Computed values

Task: estimate the RPBE result for diffusion of the pair of substitutional C and a vacancy on N sites in bulk rock-salt TiN (remark: not checked against measurements).
Answer: migration energy 4.13 eV

Task: estimate the DFT (r2SCAN) result for Be migration by the vacancy mechanism in NiSi2 (space group Fm-3m) (on Si's site, paired with a vacancy of Si) (remark: not checked against measurements; an upper bound; activation energies built on it missed their lab check).
Answer: migration barrier in all three dimensions 1.55 eV and E_saddle,max (solute hops) − E_min (solute–vacancy pair) 1.38 eV

Task: estimate the optB86b-vdW on r2SCAN geometries result for vacancy-assisted Hf migration in Ti2N (space group P42/mnm, No. 136) (Ti-site substitutional–vacancy pair, vacancy also on the Ti site) (remark: not checked against measurements; activation energies built on it missed their lab check).
Answer: Em along [001] 2.31 eV, upper bound on the migration barrier for three-dimensional diffusion 2.34 eV and E_saddle,max (solute hops) − E_min (solute–vacancy pair) 2.20 eV

Q: What does optB86b-vdW on r2SCAN geometries give for vacancy-assisted Zr migration in TiSi2 (space group Cmcm, No. 63) (on the Ti site, paired with a V_Ti, axes a < c < b) (remark: not checked against measurements; an upper bound; activation energies built on it missed their lab check)?
A: The Em along [001] is 5.35 eV, the upper-bound migration barrier for diffusion in the (010) plane is 6.00 eV, the upper bound on the migration barrier for three-dimensional diffusion is 7.09 eV and the E_saddle,max (solute hops) − E_min (solute–vacancy pair) is 4.06 eV.

Q: What does hybrid DFT (HSE06) give for interstitial Be (Be_{i}) diffusion in rhombohedral LaAlO3 (space group R-3c, No. 167) (path: the lowest for long-range travel, charge +2) (remark: not checked against measurements)?
A: The migration barrier is 1.08 eV.

Task: estimate the HSE06 on r2SCAN geometries result for interstitial Si (Si_{i}) diffusion in Ta4N3 (space group I4/mmm, No. 139) (vacancy-ordered rock-salt structure) (remark: not checked against measurements; a lower path may be missing; a hybrid on so coarse a k-mesh is unreliable in a metal).
Answer: in-plane migration barrier, (001) plane 4.42 eV

Q: What does PBEsol on r2SCAN geometries give for vacancy-assisted Ir migration in CuAl2 (space group I4/mcm, No. 140) (starting from Ir_Al + V_Al, lowest-energy pair with Ir moved to the Cu site) (remark: not checked against measurements; a lower, disordered structure isn't counted; activation energies built on it missed their lab check)?
A: The migration barrier in all three dimensions is 1.10 eV and the E_saddle,max (solute hops) − E_min (solute–vacancy pair) is 1.10 eV.

Task: estimate the optB86b-vdW on r2SCAN geometries result for interstitial Sb (Sb_{i}) diffusion in Mo3Si (space group Pm-3n, No. 223) (remark: not checked against measurements).
Answer: migration barrier in all three dimensions 3.01 eV, highest saddle-point energy along the Sb diffusion path relative to bulk Sb 10.44 eV, energy of the true interstitial relative to the lowest-energy configuration, in which it occupies a host site 1.87 eV and activation energy for migration as a true interstitial, with no stop on a host atom's site 1.13 eV

Task: estimate the PBEsol on r2SCAN geometries result for vacancy-assisted Na migration in Al (space group Fm-3m, No. 225) (Al-site substitutional–vacancy pair, vacancy also on the Al site) (remark: not checked against measurements).
Answer: migration barrier in all three dimensions 0.60 eV, E_saddle,max (solute hops) − E_min (solute–vacancy pair) 0.21 eV and Eb(solute–vacancy), with Eb > 0 for attraction 0.08 eV

Q: What does RPBE on r2SCAN geometries give for Nb migration by the vacancy mechanism in Ti3SiC2 (space group P63/mmc) (on Si's site, paired with a vacancy of Si) (remark: not checked against measurements; activation energies built on it missed their lab check)?
A: The in-plane migration barrier, (001) plane is 1.02 eV and the E_saddle,max (solute hops) − E_min (solute–vacancy pair) is 1.02 eV.

Task: estimate the DFT (r2SCAN) result for vacancy-mediated C diffusion on the O sublattice in cubic Y2O3 (path: the lowest for long-range travel, charge -2) (remark: a doubtful electronic state; not checked against measurements).
Answer: migration barrier 2.27 eV

Task: estimate the RPBE on r2SCAN geometries result for vacancy-assisted Ti migration in W (space group Pm-3n, No. 223) (W-site substitutional–vacancy pair, vacancy also on the W site) (remark: not checked against measurements).
Answer: Em along [100] 2.85 eV, upper bound on the migration barrier for three-dimensional diffusion 3.13 eV, E_saddle,max (solute hops) − E_min (solute–vacancy pair) 0.73 eV and Eb(solute–vacancy), with Eb > 0 for attraction -0.03 eV

Task: estimate the optB86b-vdW on r2SCAN geometries result for interstitial Rh (Rh_{i}) diffusion in TaB2 (space group P6/mmm, No. 191) (remark: not checked against measurements).
Answer: in-plane migration barrier, (001) plane 4.02 eV, upper bound on the migration barrier for three-dimensional diffusion 4.17 eV, highest saddle-point energy along the Rh diffusion path relative to bulk Rh 9.60 eV, energy of the true interstitial relative to the lowest-energy configuration, in which it occupies a host site 3.86 eV and activation energy for migration as a true interstitial, with no stop on a host atom's site 0.18 eV

Q: What does RPBE on r2SCAN geometries give for interstitial Mg (Mg_{i}) diffusion in Ti2CN (space group I41/amd, No. 141) (ordered phase of the alloy) (remark: not checked against measurements)?
A: The Em along [100] is 1.02 eV, the migration barrier in all three dimensions is 1.31 eV and the highest saddle-point energy along the Mg diffusion path relative to bulk Mg is 9.56 eV.

Task: estimate the DFT-PBEsol result for interstitial Au (Au_{i}) diffusion in InP (path: the lowest for long-range travel, charge +1).
Answer: migration barrier 0.59 eV

Q: What does DFT (r2SCAN) give for vacancy-assisted Bi migration in TaC (space group Fm-3m, No. 225) (Ta-site substitutional–vacancy pair, vacancy also on the Ta site) (remark: not checked against measurements; a saddle isn't fully relaxed; activation energies built on it missed their lab check)?
A: The migration barrier in all three dimensions is 4.92 eV and the E_saddle,max (solute hops) − E_min (solute–vacancy pair) is 2.56 eV.